With r²SCAN, we obtain for Mo (bcc) sigma-5 (310)[001] symmetric tilt boundary containing Cu (most stable interstitial site, solute coverage of 1 atom per 0.78 nm²) (remark: this method missed its lab check) an energy change on moving the solute from a substitutional site in bulk Mo to the segregation site of -0.01 eV. Calculations on niobium at the coincidence-lattice interface of molybdenum (110) with the nitrogen-terminated (111) face of TiN (1 solute per 0.98 nm², 14:13 surface unit cell match, twist angle 0.8°, TiN strain 0.2% and -2.7%) with r²SCAN (remark: not checked against measurements; an idealized interface, with no sites tried inside the TiN) yield a ΔE_seg for the most stable segregation site, bulk Mo substitutional reference (negative = attractive) of -0.73 eV.